Computed values

formula, space group, system, method, remark, surface energy γ [J m-2], experimental value
IrRuBaAs2(100), "I-4m2, No. 119", thickness t = 8.2 Å, PET-MAD-S 1.6 (machine-learned potential), -, 1.22, -
BiGaPt2Zr2(110), "I-42d, No. 122", thickness t = 4.5 Å, DFT (PBEsol), -, 1.61, -
Cu2SiSe3(010), "Cc, No. 9", thickness t = 11.6 Å, DFT-LDA, doubtful: it includes the strain energy of another functional's geometry, 0.60, -
Ta2Hf2C3(11-20), "R3m, No. 160", thickness t = 4.8 Å, PET-OMAD-S (machine-learned potential), -, 3.26, -
Cu2AgPt(100), "I4/mmm, No. 139", thickness t = 4.0 Å, MACE-MPA-0 (machine-learned potential), -, 1.10, -
CoZrSi3(100), "Cmmm, No. 65", thickness t = 7.6 Å, HSE06 hybrid DFT, doubtful: it includes the strain energy of another functional's geometry, 2.08, -
yttrium tantalate (YTaO4), "Pmn21, No. 31", "(100) surface plane, thickness t = 5.3 Å", r2SCAN meta-GGA, -, 1.16, -
NiFe, I41/amd, "(101) surface, 12.5 Å film", HSE12s, doubtful: it includes the strain energy of another functional's geometry, 1.27, -
IrIn2, Fm-3m, "(110) surface, 6.7 Å film", r2SCAN meta-GGA, -, 1.10, -
CrV4(10-11), "R-3m, No. 166", thickness t = 13.8 Å, HSEsol, doubtful: it includes the strain energy of another functional's geometry, 3.17, -
FePdSb4, P21/c, "(010) surface, 12.7 Å film", MACE-MPA-0 (machine-learned potential), "doubtful: the cells may differ in a second way, such as a distortion that only some of them made, so their differences needn't come from the stated change", 0.40, -
Pt2Cu, Cmcm, "(001) surface, 9.7 Å film", DFT (PBEsol), -, 2.24, -
UCaBa2O6(010), "P21/c, No. 14", thickness t = 9.1 Å, SevenNet-l3i5 (machine-learned potential), -, 0.95, -
SnAu2BaS4(010), "I222, No. 23", thickness t = 11.5 Å, MS0, doubtful: it includes the strain energy of another functional's geometry, 0.10, -
D023 zirconium trialuminide(100), "I4/mmm, No. 139", thickness t = 10.0 Å, r2SCAN meta-GGA, -, 1.81, -
Zn3Mo(111), "Pm-3m, No. 221", thickness t = 6.6 Å, DFT (PBEsol), -, 2.08, -
ZrSnS3(010), "Pnma, No. 62", thickness t = 3.7 Å, PET-MAD-S 1.6 (machine-learned potential), -, 0.37, -
MgNaRbO2(001), "C2/c, No. 15", thickness t = 4.6 Å, HSE06 hybrid DFT, -, 0.65, -
Zr2NaAsTe2(11-20), "R-3m, No. 166", thickness t = 4.0 Å, r2SCAN meta-GGA, -, 0.58, -
cadmium oxide (CdO), "Pm-3n, No. 223", "(110) surface plane, thickness t = 8.8 Å", DFT-LDA, doubtful: it includes the strain energy of another functional's geometry, 0.58, "CdO (Fm-3m): mean surface energy = 0.5 J/m² (rough surface enthalpy from heat of dissolution of powder, heat of solution calorimetry)"
MoYN3(110), "Pmc21, No. 26", thickness t = 12.1 Å, SevenNet-l3i5 (machine-learned potential), -, 0.75, -
InZr4SiC2(11-20), "P-6m2, No. 187", thickness t = 6.6 Å, DFT (PBEsol), -, 2.07, -
BiSnAu(11-20), "P3m1, No. 156", thickness t = 8.4 Å, HSE06 hybrid DFT, doubtful: it includes the strain energy of another functional's geometry, 0.55, -
CdCa2Sb2(100), "Cmc21, No. 36", thickness t = 9.2 Å, DFT (PBEsol), -, 0.84, -
SnTi2(10-10), "P63/mmc, No. 194", thickness t = 8.1 Å, DFT (PBEsol), -, 1.89, -
scheelite-type LuVO4, I41/a, "(101) surface, 13.5 Å film", r2SCAN meta-GGA, -, 1.13, -
Cs2CuAuCl2Br4, I4/mmm, "(100) surface, 3.7 Å film", r2SCAN+D3(BJ)+SOC, -, 0.25, -
Sn4AuPd6Cu(10-10), "P-3m1, No. 164", thickness t = 3.9 Å, rev-vdW-DF2, doubtful: it includes the strain energy of another functional's geometry, 0.92, -
ScLaP(100), "I4/mmm, No. 139", thickness t = 8.3 Å, rev-vdW-DF2, doubtful: it includes the strain energy of another functional's geometry, 1.19, -
MgCd2HgTe4, R3m, "(11-20) surface, 4.6 Å film", r2SCAN meta-GGA, -, 0.23, -
Ac2S2Te(11-20), "P-3m1, No. 164", thickness t = 4.8 Å, r2SCAN+D4, -, 0.69, -
WK3S4(001), "I-43m, No. 217", thickness t = 11.4 Å, HSE06 hybrid DFT, doubtful: it includes the strain energy of another functional's geometry, 0.21, -